Calculated properties

Formula & Space group & System & Functional & Remark & Substitution energy [eV] \\
\hline
CdPbSe$_{4}$Sn$_{2}$ & P-1, No. 2 & Al$_\text{Pb}$, site fraction 1/4 & PET-OMAD-S (machine-learned potential) & - & -0.25 \\
MnAlSi & P4/nmm & In substituting for Al, 1 in 8 & r2SCAN & - & 1.05 \\
Ta3Al2C & P4132 & Sc substituting for Ta, 1 in 12 & PET-OMAD-S (machine-learned potential) & - & 0.13 \\
BiLiSe$_{4}$Sn$_{2}$ & P2/m, No. 10 & Zn$_\text{Bi}$, site fraction 1/4 & N12 & doubtful & 0.26 \\
As$_{5}$Ga$_{8}$PSb$_{2}$ & Pmm2, No. 25 & Ge$_\text{As}$ (site 2 of 3), site fraction 1/10 & PBEsol & - & 0.94 \\
LaNi6Ge4 & P-6m2 & As substituting for Ge (9-fold site), 1 in 12 & PBEsol & - & 0.00 \\
rhombohedral antimony & - & Pt$_\text{Sb}$, site fraction 1/32 & r2SCAN & - & 0.10 \\
Cu2HgSnTe4 & I-42m & Mn substituting for Cu, 1 in 8 & HSE06 & doubtful: it includes the strain energy of another functional's geometry & -0.23 \\
F$_{8}$SrY$_{2}$ & P4/mmm, No. 123 & Cl$_\text{F}$, site fraction 1/24 & r2SCAN+rVV10 & - & 2.45 \\
AlZn & P4/mmm, No. 123 & Mg$_\text{Zn}$, site fraction 1/16 & PET-OMat-S (machine-learned potential) & - & -0.04 \\
AlPt$_{3}$ & P4/mbm, No. 127 & Y$_\text{Pt}$ (site 2 of 3), site fraction 1/24 & PBEsol & - & -1.17 \\
Ge$_{2}$MoSi$_{4}$Ti$_{2}$ & C222, No. 21 & Sn$_\text{Ge}$, site fraction 1/8 & BEEF-vdW & doubtful: it includes the strain energy of another functional's geometry & 1.11 \\